DFT (PBE) run on ordered Mg0.25Zn0.25Cd0.5F2 [Immm] (remark: doubtful: it includes the strain energy of another functional's geometry) finished: formation energy = -2.48 eV per atom
MACE-MPA-0 (machine-learned potential) run on In2GaPAs2 [Imm2] finished: formation energy = -0.27 eV per atom
PBE+D3(BJ) run on In4Ga2As3Sb3 [Cm] (remark: doubtful: it includes the strain energy of another functional's geometry) finished: formation energy = -0.09 eV per atom
DFT (PBE) run on TiPtCuAl3 [Amm2] finished: formation energy = -0.56 eV per atom